compound & symmetry & system & method & remark & result \\
\hline
Na3LiH12Si8O24 & P1 & - & r2SCAN & - & ε(0) 5.1 \\
tetragonal CaZn2Al2 & I4/mmm, No. 139 & - & LDA & - & bulk modulus 74 GPa \\
monoclinic HgZn3Se3Te & Pm, No. 6 & - & WC & doubtful: it includes the strain energy of another functional's geometry & heat of formation -0.44 eV/atom \\
Nb2ZnAl3 & P63/mmc & Li substituting for Zn, 1 in 6 & PBEsol & - & density of states within about 0.4 eV of the Fermi energy 0.362 states/eV per atom \\
Chevrel-phase Mo6BiSe8 & - & substitutional Br impurity at the Se site (BrSe) (4-fold site), substitution level 1/16 & GFN1-xTB (tight binding) & doubtful: the cells may differ in a second way, such as a distortion that only some of them made, so their differences needn't come from the stated change & density of states within about 0.4 eV of the Fermi energy 0.561 states/eV per atom \\
Ta5Ti3C8 & R3m & Si substituting for C (site 8 of 8), 12.5% Si & N12 & - & density of states within about 0.4 eV of the Fermi energy 0.379 states/eV per atom \\
NiAs-type titanium monosulphide & - & substitutional Sn impurity at the Ti site (SnTi), substitution level 1/18 & MS-PBEl & - & density of states within about 0.4 eV of the Fermi energy 0.635 states/eV per atom \\
rhombohedral Ba2PbB6O12 & R-3, No. 148 & neutral Pb on the Ba site (PbBa), 42-atom supercell, elemental reference states & MACE-MPA-0 (machine-learned potential) & - & E_f 4.39 eV \\
monoclinic Al5P2As2Sb(010) & Cm, No. 8 & d_slab = 6.0 Å & HSE12s & - & ionization potential (IP) 5.82 eV \\
rhombohedral tantalum(IV) selenide & R-3m, No. 166 & two-dimensional crystal, 1L & rVV10 & - & density of states within about 0.2 eV of the Fermi energy 0.627 states/eV per atom \\
TiRh3 & Pm-3m & Cu substituting for Rh, 1 in 24 & r2SCAN & - & unit-cell parameter a 3.816 Å; avg. dopant–NN distance (12 neighbors) 2.695 Å; relative variation of the volume per atom -0.384 % \\
La7Bi3N2 & I4/mmm & P substituting for Bi (9-fold site), 1 in 6 & r2SCAN & doubtful: the result may have an error that comes from the set-up or the analysis & avg. dopant–NN distance (9 neighbors) 3.383 Å \\